{"formula": "NbFeGe", "sg": "Ima2, no. 46", "case": "spin-unpolarized", "xc": "r2SCAN", "cell volume per atom [Å^3/atom]": 14.0}
{"formula": "Ho5Tl2Sb2", "sg": "Cmce, no. 64", "case": "wavelength: 633, thickness: 10", "xc": "PBEsol, from the optical spectrum", "intraband plasma energy ħω_p [eV]": 1.67}